Computed values

Q: What does r2SCAN+rVV10 give for Bi10MnTe7 in P-3m1?
A: The mass density is 8.27 g/cc, the signed distance to the hull of all other phases (positive above) is 27 meV/atom, the cohesive energy of the solid is 2.77 eV/atom and the DOS at E_F is 0.04 per eV per atom.

Q: What does r2SCAN+rVV10 give for Ca4GeS4Se in P2_1/m, No. 11?
A: The mass density is 3.20 g/cc, the signed distance to the hull of all other phases (positive above) is 30 meV/atom and the cohesive energy of the solid is 4.80 eV/atom.

Q: What does r2SCAN give for AlCoO3 in R32, No. 155?
A: The mass density is 5.25 g/cc, the signed distance to the hull of all other phases (positive above) is 30 meV/atom and the cohesive energy of the solid is 5.66 eV/atom.

Q: What does r2SCAN+rVV10 give for C6H5O3N in P2_1, No. 4?
A: The mass density is 1.69 g/cc, the signed distance to the hull of all other phases (positive above) is 210 meV/atom and the cohesive energy of the solid is 5.19 eV/atom.

Q: What does r2SCAN give for Fe3CuAl4 in P1?
A: The mass density is 5.50 g/cc, the signed distance to the hull of all other phases (positive above) is 79 meV/atom, the cohesive energy of the solid is 4.20 eV/atom and the DOS at E_F is 0.39 per eV per atom.

Q: What does OFR2 give for Fe2MnSi in Fm-3m, No. 225?
A: The mass density is 7.62 g/cc and the DOS at E_F is 0.69 per eV per atom.

Task: estimate the r2SCAN result for Co3Pt in P2/m.
Answer: mass density 12.66 g/cc, signed distance to the hull of all other phases (positive above) 90 meV/atom, cohesive energy of the solid 4.99 eV/atom and DOS at E_F 0.84 per eV per atom

Task: estimate the r2SCAN result for CNbTa in Pnma, No. 62.
Answer: mass density 11.35 g/cc, signed distance to the hull of all other phases (positive above) 27 meV/atom and cohesive energy of the solid 7.96 eV/atom

Task: estimate the r2SCAN result for SrHfN2 in P63/mmc.
Answer: mass density 8.62 g/cc, signed distance to the hull of all other phases (positive above) 13 meV/atom and cohesive energy of the solid 6.04 eV/atom

Task: estimate the r2SCAN+U result for FeCrO(PO4) in Pnma.
Answer: mass density 4.17 g/cc and signed distance to the hull of all other phases (positive above) 8 meV/atom

Q: What does r2SCAN give for Au3C2Ti3 in P6_3/mmc, No. 194?
A: The mass density is 11.25 g/cc, the signed distance to the hull of all other phases (positive above) is -13 meV/atom, the cohesive energy of the solid is 5.61 eV/atom and the DOS at E_F is 0.34 per eV per atom.

Task: estimate the r2SCAN result for MoO4Ta in Cmmm, No. 65.
Answer: mass density 7.97 g/cc, signed distance to the hull of all other phases (positive above) 71 meV/atom and cohesive energy of the solid 6.68 eV/atom

Q: What does r2SCAN+rVV10 give for Sn2Te5 in R-3m, No. 166?
A: The mass density is 6.43 g/cc, the signed distance to the hull of all other phases (positive above) is 31 meV/atom, the cohesive energy of the solid is 2.92 eV/atom and the DOS at E_F is 0.15 per eV per atom.

Task: estimate the r2SCAN+U result for Mn3O8Pb2 in C2/m, No. 12.
Answer: mass density 6.77 g/cc and signed distance to the hull of all other phases (positive above) 0 meV/atom

Q: What does r2SCAN give for Cs2RbSc9Hf6N18 in P-31m?
A: The mass density is 7.29 g/cc, the signed distance to the hull of all other phases (positive above) is 21 meV/atom and the cohesive energy of the solid is 6.36 eV/atom.

Q: What does r2SCAN give for HfSb in Cmcm, No. 63?
A: The mass density is 10.51 g/cc, the signed distance to the hull of all other phases (positive above) is 217 meV/atom, the cohesive energy of the solid is 4.89 eV/atom and the DOS at E_F is 0.50 per eV per atom.

Q: What does r2SCAN give for B4HoRe in Pbam, No. 55?
A: The mass density is 10.66 g/cc, the signed distance to the hull of all other phases (positive above) is -9 meV/atom and the DOS at E_F is 0.25 per eV per atom.

Q: What does r2SCAN+rVV10 give for N3NiTh2 in Immm, No. 71?
A: The mass density is 11.07 g/cc, the signed distance to the hull of all other phases (positive above) is -4 meV/atom, the cohesive energy of the solid is 6.84 eV/atom and the DOS at E_F is 0.18 per eV per atom.

Q: What does r2SCAN give for Li4ZnN2 in R-3m?
A: The mass density is 2.81 g/cc, the signed distance to the hull of all other phases (positive above) is -60 meV/atom and the cohesive energy of the solid is 2.96 eV/atom.

Task: estimate the r2SCAN result for In2W3O12 in Pbcn.
Answer: mass density 5.07 g/cc, signed distance to the hull of all other phases (positive above) 9 meV/atom and cohesive energy of the solid 5.86 eV/atom

Q: What does r2SCAN give for CoAl7O12 in R-3?
A: The mass density is 4.29 g/cc, the signed distance to the hull of all other phases (positive above) is 13 meV/atom and the cohesive energy of the solid is 6.25 eV/atom.

Q: What does r2SCAN give for Ir4LaSr in R-3m, No. 166?
A: The mass density is 14.45 g/cc, the signed distance to the hull of all other phases (positive above) is 19 meV/atom, the cohesive energy of the solid is 6.26 eV/atom and the DOS at E_F is 1.05 per eV per atom.

Q: What does r2SCAN give for MgN31Pm31S in I4mm, No. 107?
A: The mass density is 7.76 g/cc and the signed distance to the hull of all other phases (positive above) is 23 meV/atom.

Q: What does r2SCAN give for BaPdBN in P4/nmm?
A: The mass density is 6.74 g/cc, the signed distance to the hull of all other phases (positive above) is 95 meV/atom, the cohesive energy of the solid is 5.16 eV/atom and the DOS at E_F is 0.14 per eV per atom.

Task: estimate the r2SCAN+rVV10 result for H6K2O6Ti in R-3, No. 148.
Answer: mass density 2.63 g/cc, signed distance to the hull of all other phases (positive above) 2 meV/atom and cohesive energy of the solid 4.28 eV/atom

Task: estimate the r2SCAN result for FeNiP in P4/nmm, No. 129.
Answer: mass density 7.08 g/cc, signed distance to the hull of all other phases (positive above) 31 meV/atom, cohesive energy of the solid 4.64 eV/atom and DOS at E_F 0.29 per eV per atom

Task: estimate the r2SCAN result for Al12Gd12O41Sr6 in Cm, No. 8.
Answer: mass density 6.93 g/cc, signed distance to the hull of all other phases (positive above) 30 meV/atom and cohesive energy of the solid 6.53 eV/atom

Q: What does PBEsol give for Rb2Ir3Pt7Si5 in C2?
A: The mass density is 12.11 g/cc, the signed distance to the hull of all other phases (positive above) is 250 meV/atom and the DOS at E_F is 0.42 per eV per atom.

Q: What does r2SCAN give for Bi2Ga6KRh8 in P4/mmm, No. 123?
A: The mass density is 9.47 g/cc, the cohesive energy of the solid is 4.50 eV/atom and the DOS at E_F is 0.193 per eV per atom.

Q: What does r2SCAN give for AlB30Nb13V in P-6m2, No. 187?
A: The mass density is 6.52 g/cc, the signed distance to the hull of all other phases (positive above) is 31 meV/atom, the cohesive energy of the solid is 6.87 eV/atom and the DOS at E_F is 0.31 per eV per atom.

Q: What does r2SCAN give for Cu2Sb-type Mn2Sb?
A: The mass density is 6.80 g/cc, the signed distance to the hull of all other phases (positive above) is -2 meV/atom, the cohesive energy of the solid is 3.17 eV/atom and the DOS at E_F is 0.53 per eV per atom.
As measured, it has a density of 7 g/cm³ (tetragonal, 298 K).

Q: What does r2SCAN give for As7BiGa8 in F-43m, No. 216?
A: The mass density is 5.63 g/cc, the signed distance to the hull of all other phases (positive above) is 37 meV/atom and the cohesive energy of the solid is 3.18 eV/atom.